Relaxed structures from a DFT study of the reaction O-H* + ZnEt2 → O-ZnEt* + C2H6 (first ligand exchange) on α-cristobalite SiO2(101) with 2.4 OSiMe3 and 2.4 OH per nm²

They can include metastable forms, forms that only their symmetry keeps from distorting, and reference structures, such as a clean host or a free molecule. Many lattices were held, and may come from another functional. Learned potentials proposed many of the starting structures, and made any amorphous part.

A slab (14 C, 52 H, 64 O, 36 Si and 1 Zn atoms), relaxed in r2SCAN+rVV10 with the first 40 atoms held:
167
Lattice="12.8567 0 0 -2.0524 12.6918 0 0 0 25" pbc="T T F"
H 7.08 2.814 6
H 3.353 5.987 6
H -0.375 9.16 6
H 8.755 12.333 6
H 1.73 0.184 6.474
H 10.859 3.357 6.474
H 7.132 6.53 6.474
H 3.405 9.703 6.474
O 5.86 1.102 7.332
O 2.133 4.275 7.332
O 11.262 7.448 7.332
O 7.535 10.621 7.332
Si 6.589 2.542 7.355
Si 2.862 5.715 7.355
Si -0.866 8.888 7.355
Si 8.264 12.061 7.355
Si 2.254 0.295 7.843
O 9.267 0.518 7.774
Si 11.383 3.467 7.843
O 5.539 3.691 7.774
Si 7.656 6.64 7.843
O 1.812 6.864 7.774
Si 3.929 9.813 7.843
O 10.941 10.037 7.774
O 0 2.816 7.898
O 9.129 5.989 7.898
O 5.402 9.162 7.898
O 1.675 12.335 7.898
Si 5.232 0.017 8.345
O 2.383 1.84 8.29
Si 1.505 3.19 8.345
O 11.512 5.013 8.29
Si 10.634 6.363 8.345
O 7.785 8.186 8.29
Si 6.907 9.536 8.345
O 4.058 11.358 8.29
O 7.806 2.577 8.414
O 4.078 5.75 8.414
O 0.351 8.923 8.414
O 9.481 12.096 8.414
Si 9.104 1.723 8.833
Si 5.377 4.893 8.847
Si 1.648 8.068 8.842
O 10.41 2.673 8.867
O 6.682 5.846 8.868
O 2.958 9.016 8.868
Si 10.778 11.233 8.85
O -0.773 12.189 8.869
O 5.266 0.651 9.83
O 1.549 3.801 9.846
O 10.685 6.995 9.835
O 6.925 10.148 9.852
O 8.879 1.113 10.302
O 5.181 4.303 10.338
O 1.424 7.494 10.331
O 10.58 10.601 10.324
O 9.614 5.075 11.224
O 2.121 11.416 11.234
Si 4.838 0.196 11.314
O 0.489 1.912 11.305
Si 10.261 6.555 11.331
O 5.88 8.222 11.274
Si 1.127 3.39 11.355
Si 6.51 9.709 11.353
O 11.117 0.573 11.613
Si 9.624 1.16 11.731
O 7.376 3.789 11.744
O 3.622 6.939 11.67
Si 5.862 4.332 11.804
Si 2.129 7.539 11.78
O -0.101 10.06 11.758
Si -1.604 10.654 11.794
O 3.729 1.208 11.908
O 0.046 4.441 11.922
O 9.151 7.578 11.912
O 5.399 10.711 11.978
O 6.129 0.248 12.278
Si 12.562 0.891 12.289
O 9.68 2.667 12.308
O 2.417 3.442 12.332
Si 8.886 4.066 12.262
O 11.528 6.608 12.327
Si 5.087 7.233 12.282
O 7.781 9.763 12.346
Si 1.385 10.425 12.288
O -1.51 12.178 12.322
O 5.894 5.838 12.411
O 2.228 9.046 12.375
O 8.758 0.226 12.715
O 5.003 3.377 12.78
O 1.271 6.638 12.794
O 10.359 9.773 12.816
Si 5.328 12.084 12.836
Si 3.635 2.518 12.851
Si -0.074 5.74 12.872
Si 9.017 8.869 12.882
O 12.44 1.439 13.783
O 8.932 4.671 13.767
O 5.015 7.855 13.783
O 1.378 11.08 13.778
H 8.395 5.449 13.948
H 4.543 8.688 13.891
H 1.186 12.022 13.851
O 3.39 2.006 14.364
H 7.616 2.236 14.359
O -0.261 5.333 14.413
O 8.764 8.389 14.393
O 5.132 11.803 14.411
H -0.114 8.394 14.735
H 5.991 1.882 14.947
H 3.423 5.077 14.916
H 6.635 6.175 14.904
H 11.021 8.036 14.914
Zn 12.655 0.229 15.097
H 6.311 9.839 15.123
H 9.898 0.958 15.173
C 7.05 1.857 15.214
H 0.737 3.146 15.448
H 4.98 4.365 15.356
C -0.865 7.955 15.403
H 7.879 11.91 15.532
Si 7.62 0.14 15.654
C 3.936 4.467 15.667
C 9.488 0.176 15.822
Si 3.19 2.773 15.833
Si -0.379 6.209 15.819
C 7.23 6.379 15.799
Si 7.954 8.096 15.811
H 10.615 10.611 15.842
H 7.978 5.593 15.932
H 7.215 2.559 16.039
H 2.007 6.816 16.047
C 6.622 9.366 16.055
C 1.373 2.746 16.242
H -0.889 8.572 16.306
H 0.164 11.259 16.26
H 1.087 1.701 16.433
H 10.285 5.204 16.36
C 10.856 11.535 16.384
H 5.734 8.915 16.507
H 3.92 5.02 16.61
H 6.538 6.301 16.645
C 1.259 6.345 16.692
H 6.976 10.152 16.727
H 9.792 0.392 16.852
C 11.26 5.253 16.853
H 11.62 4.224 16.955
H 1.66 5.393 17.037
C -0.612 11.429 17.012
H 3.674 12.011 16.993
H 3.815 0.729 17.074
H 5.135 1.903 17.137
C 4.05 1.794 17.158
H 1.165 3.285 17.171
H 9.921 7.48 17.22
C 9.127 8.225 17.249
H 10.086 11.656 17.155
C 4.737 12.182 17.184
H 9.585 9.215 17.315
H 5.172 11.235 17.509
H 1.13 6.991 17.568
H -0.345 12.333 17.569
H -0.56 10.594 17.721
H 11.128 5.664 17.858
H 6.869 0.201 18.012
H 3.699 2.127 18.141
H 8.553 8.064 18.169
